{"compound": "Sc2FeAl", "space_group": "P4/mmm", "method": "r2SCAN", "energy of formation [eV/atom]": -0.2}
{"compound": "C₈H₁₆Br₄S₄Sn", "space_group": "#63", "method": "r2SCAN+rVV10", "electron mass (along c) [m_e]": 1.1, "electron mass (along b) [m_e]": 1.4, "electron mass (along a) [m_e]": 1.6}